DFT results

crystal	symmetry	theory	result
B1 TiC	-	DFT-PBEsol	electron-phonon-coupling-weighted log-average phonon energy 50.3 meV; λ⟨ω²⟩ 686 meV²
ScCuBe2	R-3m	DFT-r2SCAN	electron-phonon-coupling-weighted log-average phonon energy 27.3 meV; London magnetic penetration depth of the defect-free crystal from r2SCAN 50 nm; intrinsic coherence length ξ0 from r²SCAN 480 nm; spread of SC gap Δ(k) over the FS, r2SCAN 33 %; twice the first moment of the Eliashberg function α²F(ω) in r2SCAN 550 meV²
Lu4RuOs	P4/mmm	DFT-PBEsol	electron-phonon-coupling-weighted log-average phonon energy 10.5 meV; λ⟨ω²⟩ 23 meV²
tetragonal ZrH2	-	DFT-PBEsol	electron-phonon-coupling-weighted log-average phonon energy 20.1 meV; λ⟨ω²⟩ 680 meV²
Ta2Nb	P-3m1	DFT-PBEsol	electron-phonon-coupling-weighted log-average phonon energy 13.5 meV; defect-free London length λL 38 nm; superconducting coherence length in the clean limit 46 nm; superconducting gap anisotropy on the Fermi surface 24 %; λ⟨ω²⟩ 227 meV²
Ti3Ta2Sb	P4/mmm	DFT-PBEsol	electron-phonon-coupling-weighted log-average phonon energy 15.3 meV; defect-free London length λL 63 nm; superconducting coherence length in the clean limit 59 nm; superconducting gap anisotropy on the Fermi surface 61 %; λ⟨ω²⟩ 241 meV²
LiScIrGa	F-43m	DFT-PBEsol	electron-phonon-coupling-weighted log-average phonon energy 15.1 meV; defect-free London length λL 51 nm; superconducting coherence length in the clean limit 233 nm; superconducting gap anisotropy on the Fermi surface 12 %; λ⟨ω²⟩ 242 meV²
Li2MoAgB4	P-6m2	DFT-PBEsol	electron-phonon-coupling-weighted log-average phonon energy 31.6 meV; defect-free London length λL 42 nm; superconducting coherence length in the clean limit 1004 nm; superconducting gap anisotropy on the Fermi surface 159 %; λ⟨ω²⟩ 1049 meV²
Ti3HgC	Pm-3m	DFT-PBEsol	electron-phonon-coupling-weighted log-average phonon energy 20.8 meV; λ⟨ω²⟩ 269 meV²
LaThB2N2	Amm2	DFT-PBEsol	electron-phonon-coupling-weighted log-average phonon energy 37.6 meV; λ⟨ω²⟩ 620 meV²
OsHg3	Pm-3m	DFT-PBEsol	electron-phonon-coupling-weighted log-average phonon energy 8.1 meV; λ⟨ω²⟩ 13 meV²; superconducting thermodynamic critical field Bc at T = 0 K 0 mT
SrCu2	I41/amd	DFT-PBEsol	electron-phonon-coupling-weighted log-average phonon energy 11.9 meV; λ⟨ω²⟩ 40 meV²
ZrCuSi2	P4/nmm	DFT-r2SCAN	electron-phonon-coupling-weighted log-average phonon energy 25.7 meV; London magnetic penetration depth of the defect-free crystal from r2SCAN 54 nm; intrinsic coherence length ξ0 from r²SCAN 1747 nm; twice the first moment of the Eliashberg function α²F(ω) in r2SCAN 329 meV²
Nb2ReRu	Fm-3m	DFT-PBEsol	electron-phonon-coupling-weighted log-average phonon energy 15.1 meV; defect-free London length λL 52 nm; superconducting coherence length in the clean limit 26 nm; superconducting gap anisotropy on the Fermi surface 44 %; λ⟨ω²⟩ 299 meV²
TiTaRu2	R-3m	DFT-r2SCAN	electron-phonon-coupling-weighted log-average phonon energy 16.1 meV; London magnetic penetration depth of the defect-free crystal from r2SCAN 57 nm; intrinsic coherence length ξ0 from r²SCAN 33 nm; spread of SC gap Δ(k) over the FS, r2SCAN 54 %; twice the first moment of the Eliashberg function α²F(ω) in r2SCAN 283 meV²
Nb3N4	P-6m2	DFT-PBEsol	electron-phonon-coupling-weighted log-average phonon energy 32.9 meV; defect-free London length λL 100 nm; superconducting coherence length in the clean limit 26 nm; superconducting gap anisotropy on the Fermi surface 61 %; λ⟨ω²⟩ 1106 meV²